First-principles data

MACE-MPA-0 (machine-learned potential) predicts that CuGaV4 [Cmmm] has a Voigt–Reuss–Hill shear modulus of 56.20 GPa, an isotropic Young's modulus in the Voigt–Reuss–Hill (VRH) scheme of 148.0 GPa, an isotropic Poisson ratio (VRH) of 0.317, a longitudinal wave velocity of the polycrystalline aggregate of 5.530 km s⁻¹, a transverse wave speed cT in a polycrystalline solid of 2.866 km s⁻¹ and a Debye temperature derived from elastic moduli of 399.8 K.
r2SCAN gives GaIrMgZr [F-43m] a bulk modulus B0 of 152 GPa.